Calculated properties

- monoclinic TaLaBa2O6 [C2/m], CB electrons: HSE06 with spin–orbit coupling Seebeck coefficient at 600 K (doping 1e+18 per cm³) -667 μV/K, Seebeck coefficient at 600 K (doping 1e+19 per cm³) -469 μV/K, Seebeck coefficient at 600 K (doping 1e+20 per cm³) -275 μV/K, Seebeck coefficient at 600 K (doping 1e+21 per cm³) -119 μV/K